Computed values

## InNbZr6 (Pm-3)
r2SCAN results
theoretical band gap E_g: 0.00 eV

## Te2Se (P-3m1)
HSE06 results
theoretical band gap E_g: 0.00 eV

## Ga2ZnHf6 (P-62m)
r2SCAN results
theoretical band gap E_g: 0.00 eV

## Na3U3NpN8 (R-3m)
HSE06 results
theoretical band gap E_g: 2.22 eV

## Mn3LaBa4O12 (R-3m)
HSE06 results
theoretical band gap E_g: 0.00 eV

## C3BiH9 (P-1)
HSE06 results
theoretical band gap E_g: 4.54 eV

## Al5PtIrSr (Imm2)
r2SCAN results
theoretical band gap E_g: 0.00 eV

## Fe2Ba2Si2C (C2/m)
HSE06 results
theoretical band gap E_g: 0.00 eV

## chalcopyrite MgSnAs2 (I-42d)
HSE06 results
theoretical band gap E_g: 1.29 eV

## C12H22O6Zn (P-1)
HSE06 results
theoretical band gap E_g: 4.26 eV

## CoTlLi2O4 (I-42m)
HSE06 results
theoretical band gap E_g: 1.91 eV

## Sn4Ni15Mn (P4/mmm)
r2SCAN results
theoretical band gap E_g: 0.00 eV

## ordered Cs0.5K0.5MgBi (P4mm)
HSE06 results
theoretical band gap E_g: 0.94 eV

## C8H10KNO6S (P-1)
HSE06 results
theoretical band gap E_g: 4.65 eV

## ScHf3Ge4 (Pm)
r2SCAN results
theoretical band gap E_g: 0.00 eV

## ZnBiO3 (R3)
GW (G₀W₀@r2SCAN) results
theoretical band gap E_g: 1.54 eV

## Zn2CuF8 (P-1)
HSE06 results
theoretical band gap E_g: 1.55 eV

## NpSr2Na3S6 (C2/m)
r2SCAN+rVV10 results
theoretical band gap E_g: 0.83 eV

## Cs2GeF6 (Fm-3m)
HSE06 results
theoretical band gap E_g: 8.75 eV

## MgGe2O5 (P-1)
HSE06 results
theoretical band gap E_g: 4.66 eV

## ordered BaSe0.75S0.25 (Pmmm)
HSE06 results
theoretical band gap E_g: 2.85 eV

## Ir3U3Sb4 (I-43d)
HSE06 results
theoretical band gap E_g: 0.00 eV

## C28H28Cl2Sn2 (P-1)
HSE06 results
theoretical band gap E_g: 4.87 eV

## Pt2PdGe (Fmmm)
HSE06 results
theoretical band gap E_g: 0.00 eV